First-principles data

According to rev-vdW-DF2//r²SCAN+rVV10, the reaction Ti* + Htfac(g) → Ti(tfac)* + H* (on O) (tfac = trifluoroacetylacetonate) at a top Ti atom (originally bonded to 5 O) on bare anatase TiO$_2$ (101) slab (1.55 nm² surface cell) (remark: not checked against measurements) has a reaction energy of the ligand's uptake of -1.10 eV.
According to HSE06-D3(BJ)//r²SCAN+rVV10, the reaction BaI* + F* + SiI4(g) → BaI2* + SiFI3(g) at a top Ba atom (originally bonded to 7 F) on (111) BaF$_2$ surface (1.48 nm² surface cell) (remark: not checked against measurements; a state may be metastable) has a reaction energy of the ligand's uptake of -0.83 eV.
At the RPBE//r²SCAN+rVV10 level, the reaction In* + en(g) → In(en)* (en = ethylenediamine) at a top In atom (originally bonded to 3 O and 3 F) on fluorine-terminated bixbyite-type In$_2$O$_3$(111) with a F surface density of 3.4 nm⁻² (1.78 nm² surface cell) (remark: not checked against measurements) shows a reaction energy of the ligand's uptake of -0.16 eV.
According to r²SCAN+rVV10, the reaction Hf* + N2H4(g) → Hf(N2H4)* at a top Hf atom (originally bonded to 6 F) on (100) HfF$_4$ surface (1.52 nm² surface cell) (remark: not checked against measurements) has a reaction energy of the ligand's uptake of -2.09 eV.
At the r²SCAN+rVV10 level, the reaction Al* + F* + SiI4(g) → AlI* + SiFI3(g) at a top Al atom (originally bonded to 6 F) on α-AlF3(01-12) at its sixfold site (1.92 nm² cell) (remark: not checked against measurements) shows a reaction energy of the ligand's uptake of -0.06 eV.
According to HSE06-D3(BJ)//r²SCAN+rVV10, the reaction Hf(CH3)* + F* + Al(CH3)3(g) → Hf(CH3)2* + AlF(CH3)2(g) at a top Hf atom (originally bonded to 6 F) on ($\bar{1}$11) HfF$_4$ surface (1.78 nm² surface cell) (remark: not checked against measurements) has a reaction energy of the ligand's uptake of 0.29 eV.
At the ωB97M-V//r²SCAN+rVV10 level, the reaction La(Me2amd)* + Cl* + H(Me2amd)(g) → La(Me2amd)2* + HCl(g) (Me2amd = N,N'-dimethylacetamidinate) at a top La atom (originally bonded to 8 Cl) on LaCl3(10-10) (1.96 nm² cell) (remark: not checked against measurements) shows a reaction energy of the ligand's uptake of 0.52 eV.
According to ωB97M-V//r²SCAN+rVV10, the reaction CdBr* + F* + HBr(g) → CdBr2* + HF(g) at a top Cd atom (originally bonded to 7 F) on CdF2(111) (1.50 nm² cell) (remark: not checked against measurements) has a reaction energy of the ligand's uptake of -0.94 eV.